Simulation summary

- In₄BSb₂As₃ in #160: PET-OMAD-S (machine-learned potential) volume per atom 27.7 Å^3/atom
- C₄H₆O₂Te₂ in #2: rVV10 theoretical bandgap 0.84 eV
- NbCo₂ in #194: PBEsol+DMFT largest persistent d-electron local moment in the paramagnet 0.317 Bohr magnetons, largest instantaneous d-shell magnetic moment 1.754 Bohr magnetons, mass enhancement m*/m 1.417
- Ca₂Se₃ in #2, at the lattice parameters of Ba₂Se₃: rMS-RPBEl theoretical min. direct gap 1.540 eV